DFT results

| Formula | Space group | System | Functional | Remark | Result |
|---|---|---|---|---|---|
| Ge1 Ni3 Si2 | - | (001) surface slab, film thickness ca. 8 Å, Miller indices {101} in the underlying tetragonal lattice, Pd substitution at the outermost Ni positions | DFT (PBEsol) | - | density of states N(E) averaged over approximately E_F ± 0.2 eV 0.450 states/eV per atom |
| Co2 Ga3 | P-3m1 | Hg(Ga) defect (11-fold site), dopant: Hg, 16.7% | r2SCAN meta-GGA | - | density of states N(E) averaged over approximately E_F ± 0.4 eV 0.835 states/eV per atom |
| AlB2-type ScB2 | - | Pb(Sc) defect, 1/8 substitution | r2SCAN meta-GGA | - | substitution energy 6.3 eV |
| Au2Ag3 | Immm | (010) surface, 6.1 Å film | r2SCAN meta-GGA | - | computed energy gap 0.0 eV |
| low-cristobalite AlPO4 | C2221 | - | HSE06@PBE | - | computed direct gap E_g,dir 7.491 eV |
| As3 B5 Sb2 (100) surface | C2 | slab thickness = 7.8 Å | HSE06 hybrid DFT | - | computed direct gap E_g,dir 0.766 eV |
| Sc3 Si5 | P1 | V(Si)⁰ defect (8-fold site), Si-rich limit, 32-atom supercell | SCAN+rVV10 | doubtful: it includes the strain energy of another functional's geometry | E_f 0.9 eV |
| N2 Ru1 (001) surface | Pnnm | slab thickness = 6.7 Å | optPBE-vdW | - | density of states N(E) averaged over approximately E_F ± 0.2 eV 0.471 states/eV per atom |
| ScTi3As2 | I4mm | - | DFT (PBEsol) | - | density of states N(E) averaged over approximately E_F ± 0.4 eV 0.806 states/eV per atom |
| ordered In0.5Al0.5Se (001) surface | C2/c | slab thickness = 7.4 Å | DFT (PBEsol) | - | surface energy per unit area 0.5 J/m2 |
| wurtzite ZnS | - | Ti(Zn) defect, 1/18 substitution | r2SCAN meta-GGA | - | total spin moment per cell 2 Bohr magnetons; maximum spin magnetic moment on a single atom 1.492 Bohr magnetons |
| Cr2 Hf2 N5 Nb1 | R3m | - | PBEsol+DMFT | - | largest screened d-shell local moment in the paramagnetic phase 2.748 Bohr magnetons; largest equal-time local magnetic moment of any d shell 2.999 Bohr magnetons |
| Ba1 Mg1 O5 Y2 | Immm | - | TPSS | doubtful: it includes the strain energy of another functional's geometry | E_f -3.3 eV/atom |
| La2 Pd1 Rh2 | P4/mbm | - | DFT (PBEsol) | - | min. optical phonon freq. at Γ (imag. as negative) 25.35 1/cm |
| ordered Ga0.5Al0.5Sb | I-42d | Ti(Al) defect, 1/10 substitution | r2SCAN meta-GGA | - | cell parameter a 6.177 Å; cell parameter along the c axis 12.29 Å; ⟨d⟩ from the doped site to its 4 NNs 2.725 Å; ΔV/V (per-atom volumes) 0.532 % |
| Au6 Hf1 Pd2 (100) surface | C2/m | slab thickness = 11.7 Å | DFT (PBEsol) | - | surface energy per unit area 1.2 J/m2 |